DFT results

Task: estimate the DFT-PBEsol result for wurtzite GaN with Mg on 12.5% of the cation sites and W on 4.17% of the cation sites (stress-free, one quasi-random Ga40Mg6W2N48 cell, uniform polarization reversal through the layered hexagonal structure) (remark: the same calculation in r2SCAN+rVV10 missed its lab check; real films switch at far lower fields).
Answer: theoretical intrinsic coercivity from the steepest slope of the polarization-reversal path, forward 28.9 MV/cm and backward-switching intrinsic E<sub>c</sub>, from the steepest gradient of the energy–polarization path 29.3 MV/cm

Q: What does DFT (LDA) give for monoclinic (P21/c) Hf<sub>0.5</sub>Zr<sub>0.5</sub>O<sub>2</sub> with Al on 6.25% and Ti on 3.12% of cation sites and compensating vacancies on 1.56% of O sites (unstressed, disorder represented by a single Zr<sub>15</sub>Hf<sub>14</sub>Al<sub>2</sub>TiO<sub>63</sub> quasirandom cell) (remark: not checked against measurements)?
A: The computed electronic band gap (counting any defect levels) is 3.3 eV.

Task: estimate the DFT-r2SCAN result for an O atom (bonded to 2 Ga and 1 Zn; 2.74 Å from the defect) at an O vacancy (charge +2; the missing O was bonded to 1 In, 1 Ga and 1 Zn; nearest metals Ga at 2.2 Å, In at 2.5 Å, Zn at 2.6 Å, In at 3.1 Å and Ga at 3.5 Å) in amorphous In-Ga-Zn oxide (In:Ga:Zn = 3:2:1) (remark: not checked against measurements; a learned potential made the glass; without the cell's charged background, about 0.2 eV higher per unit of positive charge; with the core hole its sign may differ).
Answer: initial-state O 1s core-level binding energy shift relative to the O average in the defect-free film 0.52 eV and defect-induced initial-state shift in the O 1s binding energy of the same atom 0.39 eV

Q: What does DFT-PBEsol give for the band of the bend of SiH bonded to three Ge (mixed with the bend of SiH bonded to two Ge and Si; 2 modes per cell) at the reacting site before the step Si-H* + Hf(NMe2)4 → Si-Hf(NMe2)3* + HNMe2 on H-terminated Si<sub>0.5</sub>Ge<sub>0.5</sub>(100)-(2×1) (one H per dimer atom) (supercell cross-section 1.2 nm²) (remark: not checked against measurements; one random arrangement of the alloy)?
A: The absolute IR intensity A per cell (E-field perpendicular to the surface) is 0.1 km/mol.

Task: estimate the LAK on r²SCAN geometries result for an In atom (bonded to 5 O at 2.08 to 2.26 Å) in a-InZnO (In:Zn = 2:1) (defect-free, melt-quenched sample 4) (remark: such values missed their lab check, which had only other elements; a learned potential made the glass).
Answer: quadrupole coupling constant C_Q of ¹¹⁵In 159 MHz

Task: estimate the rev-vdW-DF2 result for an ordered monolayer of the thiol C4H10S (R-SH → RS* + H*, R = butyl, H* on a surface anion) on bare (10-10) surface of AlN (2.59 molecules/nm², 2 per cell) (remark: this kind of calculation missed its lab check; such changes were mostly too negative).
Answer: work function change upon coating (vacuum level shift, no band bending) -0.84 eV

Task: estimate the DD-r²SCAN result for a magnesium–nitrogen defect pair (Mg<sub>Zn</sub>–N<sub>O</sub>) in indium gallium zinc oxide (P2/m, monoclinic) (ordered cation arrangement, at the O site with 2 Ga and 2 Zn nearest neighbours, mean distance 2.03 Å, net magnetization 1 μB in charge state +2 and 0 μB in charge state +1, metastable structure in charge state +2) (remark: one charge is never the lowest (negative U); the pair isn't bound at some charges; from an extrapolated curve; such barriers missed their lab check, and real ones can be far lower).
Answer: classical h⁺ capture barrier (CCD curve crossing, q<sub>initial</sub> = +1) 0.00 eV

Task: estimate the DD-PBE0 on HSE06 geometries result for a phosphorus–yttrium defect pair (P<sub>Si</sub>–Y<sub>Zr</sub>) in zircon-type ZrSiO<sub>4</sub> (charge +1, spin 1/2, about Cs symmetry, nucleus: P with 4 O at 1.53 to 1.54 Å, part of the defect, 5.29 Å from the atom with the most spin) (remark: the isotropic part lacks core polarization).
Answer: isotropic ³¹P hyperfine coupling constant -0.09 MHz and axial hyperfine parameter b of phosphorus-31 (with A∥ = a + 2b) 0.16 MHz

Task: estimate the r²SCAN+rVV10 result for the reaction O-AlCl2* + H2O2 → O-AlCl(OOH)* + HCl (co-reactant's ligand exchange; following O-H* + AlCl3 → O-AlCl2* + HCl; the grafted Al is bonded to one O and one OH of the surface) on α-cristobalite SiO<sub>2</sub>(101) surface with 4.9 single silanol groups/nm² (slab area 1.63 nm² per cell).
Answer: product bond length r(Al–O) for the newly formed bond 1.77 Å

Q: What does optB86b-vdW on r²SCAN geometries give for tungsten incorporated on the silicon sublattice in dinickel silicide (Pnma, orthorhombic) (remark: not checked against measurements)?
A: The defect formation energy of dissolved W, chemical potentials fixed by bulk W and bulk Si is 2.77 eV.

Task: estimate the HSE06 (partly with r²SCAN force constants) + T-matrix and Boltzmann transport result for phosphorus incorporated on the zinc sublattice in zinc(II) selenide (defect charge +1, carrier-phonon scattering not included) (remark: the same calculation in r2SCAN missed its lab check on dopants that give free carriers; the defect's scattering is probably a little low; from a small supercell, whose images affect the defect strongly; rough, as an atom is too loosely held to be harmonic).
Answer: k<sub>L</sub> (300 K, defect conc. 1e17 cm⁻³) 17.3 W/(m·K), lattice component of the thermal conductivity at 300 K with 1 × 10¹⁸ defects per cm³ 16.3 W/(m·K), 300 K lattice thermal conductivity at a defect density of 1E19 cm-3 13.3 W/(m·K), lattice thermal conductivity at 300 K for a defect concentration of 1 × 10²⁰ cm⁻³ 7.05 W/(m·K) and lattice thermal conductivity (LTC) with 1 × 10^21 defects/cm^3 at T = 300 K 2.05 W/(m·K)

Q: What does rev-vdW-DF2 give for SiBrCl adsorbed on Mo/Si-terminated tetragonal MoSi2(110) (remark: some starts fell apart, so it may be short-lived)?
A: The shortest bond from adsorbate Si to surface Si is 2.27 Å, the minimum adsorbate–surface Si–Mo distance is 2.96 Å, the minimum adsorbate–surface Br–Mo distance is 2.77 Å, the intra-adsorbate Cl–Si bond length is 2.10 Å and the intra-adsorbate Si–Br bond length is 2.41 Å.

Task: estimate the r²SCAN molecular dynamics result for the recoil ejection of O from the surface of fluorinated bixbyite-phase Y<sub>2</sub>O<sub>3</sub> (111) surface with 3.1 bridging F per nm² (1.94 nm² slab at 0 K, O launched at 12.23 eV along the outward normal from 1.78 Å below the top atom, 4 bonds to substrate Y, single run).
Answer: elevation of O relative to its starting height at an elapsed time of 40.02 fs 3.52 Å, elevation of O relative to its starting height at an elapsed time of 49.1 fs 4.03 Å, elevation of O relative to its starting height at an elapsed time of 59.05 fs 4.54 Å and elevation of O relative to its starting height at an elapsed time of 69.78 fs 5.04 Å

Q: What does DFT-HSE06 give for a silicon–hydrogen defect pair (Si<sub>N</sub>–H<sub>i</sub>) in β-trisilicon tetranitride (on N bonded to 3 Si at 1.74 Å on average, magnetization 1 μB per cell at charge -1 and 0 μB per cell at charge -2, not the lowest-energy form at charge -1) (remark: one charge is never the lowest (negative U); the pair isn't bound at some charges; from an extrapolated curve; such barriers missed their lab check, and real ones can be far lower)?
A: The classical h⁺ capture barrier (CCD curve crossing, q<sub>initial</sub> = -2) is 2.45 eV.

Task: estimate the LAK on r²SCAN geometries result for an O atom (bonded to 1 In and 2 Ga; 3.82 Å from the defect) at an O vacancy holding one H (charge +1; as H on metal; the missing O was bonded to 1 In and 2 Ga; nearest metals Ga at 1.6 Å, Ga at 2.0 Å, In at 2.5 Å, Ga at 3.3 Å and Ga at 3.6 Å) in a-InGaO (In:Ga = 1:5) (remark: such values missed their lab check; a learned potential made the glass).
Answer: ¹⁷O quadrupole coupling constant (C_Q) 4.48 MHz

Q: What does HISS give for P on O's site in beta-Ga2O3 (C2/m) (on the O site with 3 Ga neighbours at a mean 1.91 Å, net spin 1 μB at charge +2 and 0 μB at charge +1, in a metastable form at charge +1) (remark: one charge is never the lowest (negative U); this method missed its lab check)?
A: The (2+/+) CTL above the VBM is 2.76 eV and the (2+/+) CTL below the CBM is 2.63 eV.